DFT results

Crystal & Symmetry & System & Theory & Remark & Result \\
\hline
bare (-111) surface of monoclinic HfO2 & - & N atom (bonded to N) of intact adsorbed N2O, θ = 0.76 nm⁻² & r²SCAN on r²SCAN+rVV10 geometries & - & Bader effective charge of nitrogen in the ground state 0.49 e \\
HCN(ads) on TiSi2(021) (C49 structure, Si termination, a < c < b) & - & - & rev-vdW-DF2 & - & zero-point energy change on adsorption (ΔZPE) 0.07 eV; q_Bader(ads) -1.95 e; ΔΦ (after minus before adsorption) at one adsorbate per 1.36 nm² -0.16 eV; highest-frequency harmonic mode of the adsorbate 3010 cm⁻¹ \\
hydroxylated anatase TiO2 (001) surface, 4.7 terminal OH nm⁻² & - & etch step *Ti + *OH + HF(g) + NH3(g) → *Ti-F + H2O(g) + NH3(g) (HF turning OH into H2O, with NH3 as the proton's relay), surface unit cell of 1.28 nm² & rev-vdW-DF2//r²SCAN+rVV10 & not checked against measurements; a barrierless path may exist; a higher saddle may lie on the way; the saddle covers only a later part of the step & Ea from the initial state of the path 0.13 eV; transition state energy with respect to the separated reactants -1.41 eV; Ea,overall (largest rise from any state to a later one, incl. desorption) 1.17 eV \\
an isolated pair of neutral Nb and Sb atoms & - & lowest electronic state found, relative to the separate atoms & scalar-relativistic r²SCAN & not checked against measurements & interatomic potential at 0.8 Å 603.5 eV; interatomic potential at 0.9 Å 375.6 eV; interatomic potential at 1 Å 244.3 eV; interatomic potential at 1.1 Å 163.2 eV; interatomic potential at 1.2 Å 110.4 eV; interatomic potential at 1.3 Å 74.45 eV \\
isolated neutral Br–Nb diatomic system & - & state: lowest found, energy reference: free atoms & scalar-relativistic LDA & not checked against measurements & interatomic potential at 0.7 Å 682.0 eV; interatomic potential at 0.8 Å 423.2 eV; interatomic potential at 0.9 Å 271.9 eV; interatomic potential at 1 Å 176.5 eV; interatomic potential at 1.1 Å 115.2 eV; interatomic potential at 1.2 Å 75.61 eV \\
Si(100)-(2×1), with one H on each dimer atom & - & reaction Mo(CO)6 → Mo(CO)5* + CO, 1.18 nm² cell & ωB97M-V//r²SCAN+rVV10 & r2SCAN+rVV10 missed its lab check on barriers & Ea from the adsorbed state 1.39 eV; ETS relative to the separated reactants 0.88 eV \\
alpha-quartz SiO2 & P3221 & P on Si's site next to a vacancy of O, net spin 0 μB at charge +3 and 1 μB at charge +2, in a metastable form at charge +2 & HISS & it has rearranged away from the named sites; the pair isn't bound at some charges; an unsure charge correction; such values missed their lab check & lattice relaxation energy in charge state +3, starting from the relaxed structure of charge state +2 2.17 eV; mean number of phonons emitted (Huang–Rhys factor) on relaxing in charge state +3 from the charge +2 geometry 52; effective phonon frequency ħΩ for charge state +3 in the +3/+2 configuration coordinate diagram 37 meV; lattice relaxation energy in charge state +2, starting from the relaxed structure of charge state +3 2.65 eV; mean number of phonons emitted (Huang–Rhys factor) on relaxing in charge state +2 from the charge +3 geometry 50; effective phonon frequency ħΩ for charge state +2 in the +3/+2 configuration coordinate diagram 49 meV \\
amorphous InGaZnO4 quenched at 270 K/ps & - & O atom (neighbours Ga at 1.87 Å (which has 4 O), Zn at 1.98 Å (4 O), Zn at 2.07 Å (4 O), In at 2.20 Å (6 O)), melt-quench model no. 1, without defects, 1 eV smearing, energy calibration from the experimental ZnO peak position & r²SCAN with a full core hole & not checked against measurements; a learned potential made the glass & O K-edge absorption intensity at the top of peak 1 of 2 (as a cross section) 0.95 Mb; cross section at the 2nd of 2 maxima in the O K-edge NEXAFS 1.12 Mb \\
gas-phase ion-pair formation e⁻ + 1,3-C4F6 → C2F3⁺ + C2F3⁻ + e⁻ & - & parent molecule: hexafluoro-1,3-butadiene & CCSD(T)//ωB97X-D3(BJ) & not checked against measurements; a ground state's spin is unsure & minimum energy thermochemically required for the reaction at 0 K 13.16 eV \\
(0001) surface of β-Si3N4 bearing 6.0 NH2 and 6.0 NH per square nanometer & - & band of the rock of NH2 bonded to Si (3 modes per cell) at the reacting site after the step N-H* + Hf(MeCp)2Me(OMe) → N-Hf(MeCp)2(OMe)* + CH4, 1.5 nm² supercell & r²SCAN+rVV10 & not checked against measurements; the product may have lower forms & integrated IR absorption intensity per cell, polarised along the surface normal 6.4 km/mol \\
non-crystalline In–Ga–Zn oxide with [In]:[Ga]:[Zn] = 3:1:2 & - & O atom (bonded to 4 In; 3.14 Å from the defect) at an O vacancy (charge +2; the missing O was bonded to 3 In and 1 Zn; nearest metals In at 2.4 Å, In at 2.5 Å, In at 2.6 Å, Zn at 2.8 Å and In at 3.5 Å) & HSE06 on r²SCAN geometries & such values missed their lab check; a learned potential made the glass & NQCC C_Q for ¹⁷O 2.14 MHz \\
HF adsorbate on an AlN(10-10) slab whose top Al each carry one F and whose top N each carry one H & - & adsorbed as the whole molecule, 1.08 per square nanometre & r²SCAN+rVV10 & - & minimum H···F distance of the F–H···F hydrogen bonds donated by the adsorbate 1.79 Å; largest change in fluorine-hydrogen bond length on adsorption 0.018 Å \\
SiH3F adsorbed on Si-terminated tetragonal MoSi2(112) & - & - & r²SCAN+rVV10//rev-vdW-DF2 & the same calculation in rev-vdW-DF2 missed its lab check & chemisorption or physisorption energy (negative if bound) -0.30 eV; ΔEf (vs. HF(g), SiH4(g), H2(g)) -1.46 eV \\
scission of surface-bound CCHCHCCHC into surface-bound CHCCHCHC and a carbon adatom on Rh(111) & - & - & r²SCAN+rVV10//rev-vdW-DF2 & the same calculation in rev-vdW-DF2 missed its lab check; the slab's lower magnetic state isn't used & intrinsic activation energy of the surface step, from the adsorbed reactant 1.43 eV \\
vacuum-separated ZrO2 (100) slab containing 8 cation planes and constructed from the tetragonal structure (space group P42/nmc) & - & indexed with a = 3.6 Å, b = 3.6 Å, c = 5.2 Å, coverage of 4 H2O per 37 Å² on each surface & r²SCAN+rVV10 & not checked against measurements & interlayer spacing between cation layers 1 and 2 (numbered from the surface, averaged over both faces) 1.619 Å; interlayer spacing between cation layers 2 and 3 (numbered from the surface, averaged over both faces) 1.916 Å; interlayer spacing between cation layers 3 and 4 (numbered from the surface, averaged over both faces) 1.716 Å; interlayer spacing between cation layers 4 and 5 (numbered from the surface, averaged over both faces) 1.876 Å \\
single Ti atom adsorbed on the S side of free-standing 2H Janus WSSe monolayer & - & - & HSE06 & such sites, shapes and spins missed their lab check & total magnetic moment (spin only) in charge state +2 2 μB; minimum Ti–S distance for defect charge +2 2.44 Å; elevation of the titanium atom above the sheet's outer plane of atoms with charge +2 1.54 Å; Bader charge of Ti for the defect in charge state +2 1.42 e; total magnetic moment (spin only) in charge state +1 3 μB; minimum Ti–S distance for defect charge +1 2.47 Å \\
gaseous HfOF & - & name: fluorooxohafnium & ωB97X-D3(BJ) & - & mode 1 harmonic frequency (3 modes sorted low to high) 210 cm⁻¹; mode 2 harmonic frequency (3 modes sorted low to high) 624 cm⁻¹; mode 3 harmonic frequency (3 modes sorted low to high) 970 cm⁻¹ \\
HfO2/SiO2 gate stack on Si0.75Ge0.25(001) biaxially strained to Si & - & O atom (bonded to 1 Si at 1.59 Å and 1 Hf at 2.01 Å with an angle of 160°; 0.1 Å into the amorphous HfO2 from the SiO2/HfO2 interface nearest the channel's lower face) in a stack & HSE06 ΔSCF & atoms' shifts narrowly missed their lab check; one small model of the interface; the alloy is an ordered stand-in; includes this model's interface dipole & O 1s BE shift (vs. mean line inside the a-SiO2 on top of the channel) -0.96 eV \\
alpha-Al2O3 & R-3c & C on Al's site, charge +1, C3 symmetry, local vibrational mode: the 2nd highest of 2, mostly of atoms other than the defect's C & r2SCAN & - & kinetic energy distribution (KED) fraction for the most strongly contributing of 3 O atoms located 1.30 Å from the defect C 0.33; kinetic energy distribution (KED) fraction for the 2nd most contributing of 3 O atoms located 1.30 Å from the defect C 0.33; fractional contribution to the mode's kinetic energy from the 3rd largest contributor of 3 oxygen atoms 1.30 Å from the defect's carbon 0.33 \\
adlayer of IrCp on Al/Ir-terminated IrAl(110) & - & 1.02 nm² surface supercell & r²SCAN+rVV10//rev-vdW-DF2 & not checked against measurements & mean formation energy per adsorbate at 1.0 per nm², against Ir(s), CH4(g) and H2(g) 5.96 eV; mean formation energy per adsorbate at 2.0 per nm², against Ir(s), CH4(g) and H2(g) 6.09 eV; mean formation energy per adsorbate at 2.9 per nm², against Ir(s), CH4(g) and H2(g) 6.11 eV; mean formation energy per adsorbate at 3.9 per nm², against Ir(s), CH4(g) and H2(g) 6.18 eV \\
clean W(110) surface & - & reaction [C4H7O]* + Mo(NtBu)2(NMe2)2 → NMe2* + [C4H7O]Mo(NtBu)2(NMe2)* (Mo(NtBu)2(NMe2)2 = bis(tert-butylimido)bis(dimethylamido)molybdenum) at a full inhibitor layer of butanal (bound by butanal → C4H7O* + ½ H2; 4.0 per nm²), 1.48 nm² surface unit cell & rev-vdW-DF2//r²SCAN+rVV10 & not checked against measurements; a higher saddle may lie on the way; the top may be a constrained point on the way into the layer & ETS relative to the separated reactants 3.35 eV; Ea from the adsorbed state 3.91 eV \\
non-crystalline In–Ga–Zn oxide with [In]:[Ga]:[Zn] = 4:1:1 & - & O atom (bonded to 3 In and 1 Zn at 1.86 to 2.36 Å), no defects, quench #2 & HSE06 on r²SCAN geometries & such values missed their lab check; a learned potential made the glass & NQCC C_Q for ¹⁷O 1.37 MHz \\
bare Cu(100) surface & - & ordered monolayer of the phosphonic acid C12H27O3P (R-PO(OH)2 → RPO3H* + ½ H2, R = dodecyl) & rev-vdW-DF2 & this kind of calculation missed its lab check; at one density or more, a proton has passed between the heads, so the equation gives their average form & grafting density σ with minimum energy per molecule (σ = 3.94, 4.51 or 5.26) 4.51 molecules/nm² \\
RuO2* on Ru(10-11) & - & - & optB88-vdW//rev-vdW-DF2 & the same calculation in rev-vdW-DF2 missed its lab check on binding energies & harmonic Gibbs free energy of adsorption at 10 Pa and 200 °C -4.71 eV; harmonic Gibbs free energy of adsorption at 10 Pa and 300 °C -4.43 eV; harmonic Gibbs free energy of adsorption at 10 Pa and 400 °C -4.15 eV \\